DFT results

m-phase ZrO₂ (P21/c) with a cerium content of 6.25% of all cations (clamped to the polar phase's (001) plane at -2% biaxial strain, in its own lowest orientation, one quasi-random Zr30Ce2O64 cell) was studied in r2SCAN+rVV10 (remark: not checked against measurements), where its computed VBM–CBM gap (counting any defect levels) equals 2.7 eV. monoclinic (P21/c) ZrO2 with La on 12.5% of the cation sites and compensating vacancies on 3.12% of the O sites, with the dopants clustered on neighbouring sites (stress-free, Zr28La4O62 cell) was studied in HSE06 on r2SCAN+rVV10 geometries (remark: not checked against measurements; a more distorted form of the stress-free monoclinic phase is lower), where its computed VBM–CBM gap (counting any defect levels) equals 5.3 eV. P42/nmc tetragonal Hf₀.₅Zr₀.₅O₂:(Al,F), Al on 3.12% of cation sites, F on 1.56% of anion sites (stress-free, one quasi-random Zr16Hf15AlO63F cell) was studied in HSE06 (remark: not checked against measurements; the tetragonal cell is distorted, and is tetragonal only on average), where its computed VBM–CBM gap (counting any defect levels) equals 5.9 eV. polar orthorhombic (Pca21) Hf0.5Zr0.5O2 with Ti on 6.25% of the cation sites (clamped to the polar phase's (111) plane at +1% biaxial strain, in its own lowest orientation, one quasi-random Hf15Zr15Ti2O64 cell) was studied in LDA (remark: not checked against measurements), where its computed VBM–CBM gap (counting any defect levels) equals 3.0 eV. AlN in the NaCl (B1) structure containing 8.33% calcium and 4.17% tantalum on the metal sites (stress-free, one quasi-random Al42Ca4Ta2N48 cell) was studied in HSE06 on r2SCAN+rVV10 geometries (remark: this method missed its lab check), where its computed VBM–CBM gap (counting any defect levels) equals 2.9 eV. Ge-doped t-Hf₀.₅Zr₀.₅O₂ (P42/nmc, 9.38% Ge on cation sites) (stress-free, one quasi-random Zr15Hf14Ge3O64 cell) was studied in r2SCAN+rVV10 (remark: not checked against measurements; the tetragonal cell is distorted, and is tetragonal only on average), where its computed VBM–CBM gap (counting any defect levels) equals 4.7 eV. m-phase ZrO₂ (P21/c) with a silicon content of 6.25% of all cations (clamped to the polar phase's (001) plane at +3% biaxial strain, in its own lowest orientation, one quasi-random Zr30Si2O64 cell) was studied in HSE06 on r2SCAN+rVV10 geometries (remark: not checked against measurements), where its computed VBM–CBM gap (counting any defect levels) equals 5.3 eV. zinc blende AlN doped with Hf on 12.5% of cation sites, charge-compensated by cation vacancies on 4.17% of cation sites (stress-free, one quasi-random Al40Hf6N48 cell) was studied in r2SCAN+rVV10 (remark: the same calculation in HSE06 missed its lab check), where its computed VBM–CBM gap (counting any defect levels) equals 2.2 eV.